{"compound": "HgCd5Se2Te4", "space_group": "#156", "method": "PET-OMat-S (machine-learned potential)", "remark": "without LO-TO splitting", "ω_max(Γ) [cm^-1]": 174}
{"compound": "Sr2SeH2", "space_group": "I4/mmm", "system": "+6.75% shear strain between [110] and [001]", "method": "r2SCAN+D3(BJ)", "remark": "without LO-TO splitting", "ω_max(Γ) [cm^-1]": 978}
{"compound": "PdNi2Ge4", "space_group": "#166", "system": "+4.5% equibiaxial strain in (0001), other strain components zero", "method": "PET-OMat-S (machine-learned potential)", "remark": "without LO-TO splitting", "ω_max(Γ) [cm^-1]": 218}
{"compound": "Ag2CdSiTe4", "space_group": "#121", "method": "MACE-MPA-0 (machine-learned potential)", "remark": "without LO-TO splitting", "ω_max(Γ) [cm^-1]": 303}